ωB97M-V/C-PCM//B3LYP-D4 gives Si–O bond cleavage in SiF$_3$-OSi(OH)$_3$ (a cluster model of SiO$_2$) by HF together with H$_3$O⁺ in aqueous solution (3 additional explicit water molecules, 1 M preassociated etchant, associative pathway) (remark: this method missed its lab check; the change with temperature is unreliable) a log10(k$_{Eyring}$/s⁻¹) per bond at 80 °C with 1 mol/L pre-associated etchant of 2.5.

DFT-LDA predicts that wurtzite GaN with Be on 16.7% of the cation sites and Zr on 16.7% of the cation sites (stress-free, one quasi-random Ga32Be8Zr8N48 cell, single domain) (remark: not checked against measurements) has an elastic constant C$_{11}$ of 304 GPa, an elastic constant C$_{12}$ of 141 GPa, an elastic constant C$_{13}$ of 126 GPa, an elastic constant C$_{33}$ of 283 GPa and an elastic constant C$_{44}$ of 84 GPa.

LDA on PBEsol geometries predicts that a random distribution of Si on the Ti sublattice of Si$_3$Ti$_5$ [P6$_3$/mcm, #193] (defect-to-lattice-site ratio 6.2:100, corresponding to 10% of the titanium positions) has a N(E$_F$) of 0.70 states/(eV atom).

HSE06 on r2SCAN geometries gives an O atom (bonded to 3 Ga; 3.17 Å from the defect) at an O vacancy (charge 0; the missing O was bonded to 3 Ga; nearest metals Ga at 1.5 Å, Ga at 1.6 Å, Ga at 2.2 Å, Ga at 3.4 Å and Ga at 3.7 Å) in Ga-Zn-O in the amorphous phase (Ga:Zn at. ratio 5:1) (remark: such values missed their lab check; a learned potential made the glass) a ¹⁷O quadrupolar coupling constant C_Q of 5.98 MHz.

HSE06 hybrid DFT gives Ge$_2$Li$_7$ [Cmmm, #65] (crystal structure from r2SCAN, cell edges c, a, b in order of increasing length) an a-axis ρ₀λ figure of merit in the constant-mean-free-path approximation of 60.8 ×10⁻¹⁶ Ω m², a ρλ along the b axis at constant λ of 165 ×10⁻¹⁶ Ω m², a (ρ₀λ)_c, constant mean free path of 26.8 ×10⁻¹⁶ Ω m² and a ρλ product (constant mean free path, from the direction-averaged conductivity) of 50.2 ×10⁻¹⁶ Ω m².

LAK + Boltzmann transport with a constant mean free path gives MnP-type NiSi [Pnma] (r2SCAN structure, axes b < a < c) (remark: not checked against measurements) a transverse orbital magnetoresistance Δρ/ρ at Bλ = 100 T nm (averaged over three axes) of 1.1 %, a transverse orbital magnetoresistance Δρ/ρ at Bλ = 1000 T nm (averaged over three axes) of 26 %, a longitudinal Lorentz-force magnetoresistance Δρ/ρ$_0$ (three-axis mean, B × mean free path = 100 T nm) of 0.34 % and a longitudinal Lorentz-force magnetoresistance Δρ/ρ$_0$ (three-axis mean, B × mean free path = 1000 T nm) of 8.2 %.

RPBE//rev-vdW-DF2 predicts that the reaction Co(iPr-dad)2(g) + 2 SiH2Cl2(g) → CoSi2(s) + 2 CH3CH(CH3)NCCHNC(CH3)CH3(g) + 2 H2(g) + 4 HCl(g) (iPr-dad: 1,4-diisopropyl-1,4-diazabutadiene) (remark: this method missed its lab check, putting depositions too far uphill) has an electronic contribution to the reaction energy of 4.03 eV, a reaction Gibbs energy at 200 °C with all gaseous species at partial pressures of 1 bar of -0.10 eV, a reaction Gibbs energy at 300 °C with all gaseous species at partial pressures of 1 bar of -0.83 eV and a reaction Gibbs energy at 400 °C with all gaseous species at partial pressures of 1 bar of -1.58 eV.

LC-ωPBE-D3(BJ)/SMD//B3LYP-D4 gives the aqueous TaO(OH)$_2$-OTaO(OH)$_2$ + OH⁻ reaction (Ta–O cleavage, Ta$_2$O$_5$ cluster model) (hydrolysis reaction, 3 additional explicit waters, etchant concentration 1 mol/L) (remark: this method missed its lab check; the change with temperature is unreliable; the metal has fewer neighbors than in many solids, so may react far more easily than its film; the metal may hold too few waters; ωB97M-V's barriers on metals are below measured ones; forms with a further bridge, which can be much lower, were left out) a log10 of the Eyring rate constant per bond (s⁻¹) at 80 °C and 1 M etchant of 1.0.

ωB97M-V/SMD//B3LYP-D4 with no outer waters predicts that aqueous [B(HO2)2(OH)2]⁻ (tetrahedral, singlet, ligand bound by 2 O, protonated at O ×2; ligand, in any protonation state: peroxide) has an IAO-derived charge on the boron atom of 0.89 e, an IAO fragment charge averaged over the HO$_2$ ligands of -0.52 e, an IAO group charge averaged over the hydroxide ligands of -0.43 e and an IAO partial charge of the most positively charged hydrogen atom of 0.414 e.

HSE06 hybrid DFT predicts that nitrogen substituting for oxygen in amorphous indium gallium zinc oxide (In:Ga:Zn = 5:1:6) (nearest neighbors of the original O atom: Zn (1.97 Å), In (2.05 Å), In (2.12 Å), Zn (2.33 Å)) (remark: a learned potential made the glass; not checked against measurements, and a related check on crystals missed; a single hole may be bound too weakly; one site in one model) has an effective U parameter (correlation energy) of -0.08 eV.

transition-state theory on r2SCAN+rVV10 gives the reaction RuO2(OH)(μ-O)* + H2 → RuHO2(μ-O)* + H2O on methylated amorphous SiO2 (a model of SiOCH), with 2.8 Si-CH3 and 1.4 OH per nm², carrying the product of C-H* + RuO4 → C-(RuO4·H)* (in-plane cell area 1.45 nm², pressure of the gas 10 Pa) (remark: not checked against measurements; one patch of a glass that a learned potential made; the slab may have a lower form; with estimated vibrations) a log10 of the first-order pre-exponential factor for reaction of the adsorbed species in s⁻¹ at 250 °C of 10.8 and a log10 of the forward rate constant from the adsorbed state (s⁻¹) at 250 °C of -1.9.

r2SCAN meta-GGA predicts that the carbon self-interstitial (C$_{i}$) in 4H-CSi [P6$_3$mc, #186] (4H polytype, charge -1, Cs symmetry, local vibrational mode: the highest of 4, mainly a stretch of C-C) has a harmonic vibrational frequency of 1312 cm-1, a harmonic frequency with ¹³C substituted for ¹²C at the defect C atom of 1291 cm-1 and a harmonic wavenumber for ¹²C → ¹³C substitution at a site 1.43 Å from the C atom of the defect of 1285 cm-1.